First-principles data

Compound & Space group & System & Theory & Remark & Result \\
\hline
YSi2 & P6/mmm & Gd substituting for Y, 1 in 8 & PBEsol+U & - & density of states within about 0.4 eV of the Fermi level 0.524 states/eV per atom; spin polarisation near the Fermi level 0.09 %; net spin moment of the cell 7.127 μB; largest spin moment on one atom 6.919 μB \\
Zr2Ti2N3 & C2/m & (001) surface, 10.2 Å film & DFT (PBEsol) & - & density of states within about 0.2 eV of the Fermi level 0.692 states/eV per atom \\
Ti$_{5}$ZnAl$_{2}$ & C2/m, #12 & Al-site Cd, substituted fraction x = 1/8 & r2SCAN+rVV10+SOC & - & substitution energy 1.09 eV \\
TaMn$_{2}$Ga & P4/mmm, #123 & Ga-site Sn, substituted fraction x = 1/8 & vdW-DF2 & doubtful: it includes the strain energy of another functional's geometry & substitution energy 0.27 eV \\
CsSnFBr$_{2}$ (0 1 0) & P2$_{1}$/m, #11 & 10.9-Å-thick slab & optB88-vdW & - & computed smallest direct gap 2.264 eV \\
K$_{2}$VBr$_{6}$ (1 1 0) & C2/m, #12 & 11.7-Å-thick slab & HSE06 hybrid DFT & - & electron affinity 5.17 eV \\
SnS$_{2}$ & - & S-site Sb in a sheet, substituted fraction x = 1/24 & DFT (PBEsol) & - & substitution energy 2.31 eV \\
Hf$_{3}$ZrS$_{4}$Se$_{4}$ & P2/m, #10 & neutral Hf-site vacancy (site 2 of 3), 24-atom host supercell & TM & - & computed widest gap near the Fermi level 0.832 eV; computed gap between filled and empty levels 0.832 eV \\
Li$_{3}$SbS$_{4}$ & I$\bar{4}$2m, #121 & Sb-site W, substituted fraction x = 1/8 & DFT-LDA & doubtful: the moment doesn't fit the electron count, so bands are partly filled on this k-mesh & net spin moment of the cell 0.769 μB; largest spin moment on one atom 0.445 μB \\
Mg$_{3}$Ge$_{2}$ & P4$_{3}$2$_{1}$2, #96 & - & HSE06 hybrid DFT & - & density of states within about 0.4 eV of the Fermi level 0.241 states/eV per atom \\
AgHS (1 1 0) & Ama2, #40 & 4.3-Å-thick slab & DFT (PBEsol) & - & surface energy 0.16 J/m2 \\
Sc$_{5}$Sb$_{4}$Se & I4/m, #87 & - & HISS & - & computed band gap 0.00 eV \\
PdNb$_{2}$S$_{6}$ & C2/m, #12 & S-site Cl (site 1 of 3), substituted fraction x = 1/18 & r2SCAN+D3(BJ) & - & substitution energy -0.31 eV \\
Ti4NiZn & P4/mmm & (110) surface, 8.4 Å film & r2SCAN meta-GGA & - & density of states within about 0.2 eV of the Fermi level 0.829 states/eV per atom; spin polarisation near the Fermi level -1.83 %; largest spin moment on one atom 1.157 μB \\
In$_{2}$Ga$_{4}$N$_{5}$As & P3, #143 & neutral Ga-site vacancy (4-fold site), 36-atom host supercell & HSE06 hybrid DFT & - & computed gap between filled and empty levels 0.672 eV; net spin moment of the cell 3 μB; largest spin moment on one atom 0.655 μB \\
BaCo$_{2}$Si$_{2}$ & - & (101) film, thickness: approx. 11 Å, indexing: ordered cell, substitution: As for outermost Si & r2SCAN meta-GGA & - & density of states within about 0.2 eV of the Fermi level 0.321 states/eV per atom; spin polarisation near the Fermi level -24.27 %; largest spin moment on one atom 1.198 μB \\
TaSeTe & P3m1, #156 & sheet, number of layers: 1 & r2SCAN+SOC & doubtful & work function 4.74 eV \\
BaMg$_{2}$FeH$_{8}$ & P$\bar{3}$m1, #164 & - & DFT (PBEsol) & - & computed smallest direct gap 1.515 eV \\
Bi$_{3}$SbS$_{2}$Te$_{4}$ & Pm, #6 & - & r2SCAN+rVV10 & - & hole mass (harmonic mean over directions) 0.201 m_e \\
ScTi$_{3}$In$_{3}$ (0001) & P6$_{3}$/m, #176 & 4.7-Å-thick slab & DFT (PBEsol) & - & density of states within about 0.2 eV of the Fermi level 1.524 states/eV per atom \\
CdZn4S3Te2 & Imm2 & (010) surface, 4.1 Å film & r2SCAN+D3(BJ) & doubtful: it includes the strain energy of another functional's geometry & surface energy 0.44 J/m2 \\
Fe$_{3}$CoNi$_{2}$Ge$_{3}$ & Amm2, #38 & - & r2SCAN meta-GGA & - & net magnetic moment 0.91 μB/atom \\
MnGa & R$\bar{3}$m, #166 & - & MACE-MPA-0 (machine-learned potential) & - & formation energy -0.17 eV/atom \\
Ti$_{2}$W (1 1 0) & I4/mmm, #139 & 13.5-Å-thick slab & DFT (PBEsol) & - & surface energy 2.29 J/m2 \\